Computed values

When the reaction Ru(EtCp)(dmpd)* + H* → Ru(EtCp)* + Hdmpd* on Ru(0001) precovered with 5.0 H per nm² (1.59 nm² cell, Hdmpd: 2,4-dimethyl-1,3-pentadiene, dmpd: 2,4-dimethylpentadienyl) is calculated with harmonic transition-state theory on RPBE//rev-vdW-DF2 (remark: the barrier may be too high, as the path starts above the reactants' lowest state; the search may have missed a lower arrangement of the layer; the barrier may be too low, as DFT didn't follow the whole path; DFT didn't follow the whole path; may be too fast, as any rise to the separated fragments isn't counted), the log₁₀(k1/s⁻¹), forward step, per site with θ = 1 for each adsorbed reactant, T = 200 °C is -4.6, the log₁₀(k1/s⁻¹), forward step, per site with θ = 1 for each adsorbed reactant, T = 300 °C is -1.5 and the log₁₀(k1/s⁻¹), forward step, per site with θ = 1 for each adsorbed reactant, T = 400 °C is 0.7.
We ran DFT-HSE06 on antisite Ga on the As sublattice (Ga_{As}) in zinc-blende GaAs in F-43m, #216 (charge -1, spin 1/2, about C3v symmetry, nucleus: As with 4 Ga at 2.44 to 2.48 Å, 3.95 Å from the atom with the most spin, mean of 3 alike) (remark: the isotropic part lacks core polarization; in a test radical the isotropic part was over 25% off the all-electron value) and found that its smallest-magnitude principal value of the ⁷⁵As hyperfine tensor is 25.7 MHz, its ⁷⁵As hyperfine principal component A2 (ordered by magnitude) is 26.6 MHz and its ⁷⁵As hyperfine principal component Azz (largest in magnitude) is 65.5 MHz.
When a free pair of neutral fluorine and cesium atoms (lowest-energy state found, zero impact parameter, as a function of c.m. collision energy) is calculated with scalar-relativistic Hartree-Fock (remark: not checked against measurements), the r_min(E = 1000 eV) is 0.4941 Å and the r_min(E = 3000 eV) is 0.3258 Å.
We ran DFT-r2SCAN on an In atom (bonded to 6 O; 3.80 Å from the defect) at interstitial H (charge -1; as H on metal; nearest metals In at 1.9 Å, In at 2.0 Å, In at 2.8 Å, In at 3.1 Å and In at 3.4 Å) in In-Ga-Zn oxide (amorphous, 2:2:1 metal atomic ratio) (remark: such values missed their lab check, which had only other elements; a learned potential made the glass; usually not the lowest form at this charge) and found that its ¹¹⁵In NQCC (C_Q) is -179 MHz and its EFG asymmetry parameter η is 0.45.
We ran LAK + Boltzmann transport with a constant mean free path on SrTl2 in P63/mmc, #194 (structure optimized with r2SCAN) (remark: not checked against measurements) and found that its transverse ordinary magnetoresistance Δρ/ρ0 (three-axis mean, B × mean free path = 100 T·nm) is 5.3 %, its transverse ordinary magnetoresistance Δρ/ρ0 (three-axis mean, B × mean free path = 1000 T·nm) is 150 %, its longitudinal orbital MR (three-axis average, field × mean free path = 100 T nm) is 2.3 % and its longitudinal orbital MR (three-axis average, field × mean free path = 1000 T nm) is 25 %.
We ran DFT-r2SCAN on O_i in an amorphous-HfO2 stack bounded by W(110) electrodes, with 6.2 more O atoms per nm² (interface #1, 1.3 Å from the electrode's outermost atomic layer, 8.8×10¹³/cm²) (remark: one site in one model; includes a wider rearrangement of the stack; only its sign was checked against measurements) and found that its change in electron barrier height, ΔΦB,n (positive = higher EWF) is -0.04 eV.
We ran ωB97M-V//ωB97X-D3(BJ) on the gas-phase fragmentation [Te(OH)]⁺ → Te⁺ + OH (remark: not checked against measurements) and found that its energy change on dissociation at 0 K is 2.99 eV.
We ran transition-state theory on r²SCAN+rVV10 on the reaction O-[C3H7Cl2Si]* + MoCl5 → O-MoCl4* + [C3H7Cl2Si]Cl at a full inhibitor layer of trichloro(propyl)silane (bound by Si(nPr)Cl3 + H* → SiC3H7Cl2* + HCl; 2.7 per nm²) on a-Al2O3 with an OH site density of 7.2 sites/nm² (A = 1.11 nm², P = 10 Pa) (remark: not checked against measurements; one patch of a glass that a learned potential made; the slab has a lower form; with estimated vibrations) and found that its log10(net TOF / s⁻¹) at 250 °C, without competing reactions is -10.7, its log10(net TOF / s⁻¹) at 400 °C, without competing reactions is -8.8 and its log10(net TOF / s⁻¹) at 550 °C, without competing reactions is -7.6.
We ran B2GP-PLYP-D3(BJ)//ωB97X-D3(BJ) on the reaction Rh(O2CH)(g) + e⁻ → Rh⁻(g) + O2CH(g) (remark: not checked against measurements; an atom's spin-orbit lowering may be too small) and found that its thermodynamic threshold energy at 0 K is 2.85 eV.
When the aqueous conversion of [Cu(C2O4)(OH)(H2O)2]⁻ (square pyramidal, doublet, ligand bound by 2 carboxyl O) to [Cu(C2O4)(OH)(H2O)]⁻ (square planar, doublet, ligand bound by 2 carboxyl O) (balanced by liquid water; ligand, in any protonation state: oxalate) is calculated with ωB97M-V/SMD//B3LYP-D4 with no outer waters (remark: not checked against measurements), the change in standard Gibbs free energy at 25 °C is -5.4 kJ mol⁻¹.
We ran DFT-r2SCAN on Mg substituting for In (Mg_{In}) in bixbyite In2O3 in Ia-3, #206 (charge state -1, at the In site with 6 O neighbors at 2.18 Å) (remark: such values missed their lab check, which had only other elements) and found that its initial-state In 3d core-level shift (CLS) in binding energy vs. pristine bulk, mean over 6 atoms 3.3 Å from the defect centre is -0.42 eV and its initial-state In 3d core-level shift (CLS) in binding energy vs. pristine bulk, mean over 3 atoms 3.8 Å from the defect centre is -0.34 eV.
We ran DFT-r2SCAN on an O atom (bonded to 4 In; 3.86 Å from the defect) at an O vacancy holding one H (charge +1; as H on metal; the missing O was bonded to 3 In and 1 Zn; nearest metals In at 2.1 Å, In at 2.2 Å, Zn at 2.4 Å, In at 2.8 Å and In at 3.4 Å) in In-Ga-Zn oxide (amorphous, 10:1:1 metal atomic ratio) (remark: such values missed their lab check; a learned potential made the glass) and found that its electric quadrupole coupling constant C_Q of the O-17 nucleus is 1.73 MHz and its EFG asymmetry parameter η is 0.41.
We ran LAK on r²SCAN geometries on SnO2 (P42/mnm) at a substitutional Mo doping level of 5.7×10²⁰/cm³ (2.08% of Sn positions) (periodic charge-neutral doping, pristine r2SCAN lattice constants, SOC not included) (remark: not checked against measurements) and found that its calculated mean energy of the lowest majority-spin Mo d level in the gap (above the valence band edge) is 1.25 eV, its calculated bottom of the lowest majority-spin Mo d level in the gap (above the valence band edge) is 1.25 eV, its calculated top of the lowest majority-spin Mo d level in the gap (above the valence band edge) is 1.26 eV, its filling of the lowest majority-spin Mo d level in the gap is 100 % and its share on Mo of the lowest majority-spin Mo d level in the gap is 76 %.
When gaseous TiCl3(NH2) (name: amidotrichlorotitanium) is calculated with ωB97X-D3(BJ), the Hirshfeld charge of the titanium atom is 0.47 e, the minimum Hirshfeld charge on a single Cl atom is -0.16 e, the maximum Hirshfeld partial charge among the Cl atoms is -0.14 e and the Hirshfeld charge on the NH2 ligand is -0.03 e.
When the reaction O-H* + MoCl5 → O-MoCl4* + HCl at a full inhibitor layer of (dimethylamino)trimethylsilane (bound by SiMe3(NMe2) + H* → SiC3H9* + C2H7N; 2.7 per nm²) on W native oxide, modeled as a-WO3 with 4.1 OH/nm² (A = 1.46 nm², P = 10 Pa) is calculated with transition-state theory on optB88-vdW//r²SCAN+rVV10 (remark: not checked against measurements; from a constrained structure, not a true saddle; may be too low, as electrons probably enter the slab's coarsely sampled conduction band; one patch of a glass that a learned potential made; the true top may be higher; with estimated vibrations), the log10 of the first-order rate constant for reaction of the adsorbed species, in s⁻¹, at 400 °C is -5.3.
We ran r²SCAN+rVV10 on P42/nmc Hf0.5Zr0.5O2 containing 6.25 cation% Sn and non-compensating O vacancies on 1.56% of the O sublattice (no applied stress, one SQS realization with cell contents Hf15Zr15Sn2O63) and found that its CN_eff(Sn) is 4.8, its d_mean(Sn), bond length is 2.115 Å, its CN_eff(Hf) is 6.4, its d_mean(Hf), bond length is 2.128 Å, its CN_eff(Zr) is 6.5 and its d_mean(Zr), bond length is 2.145 Å.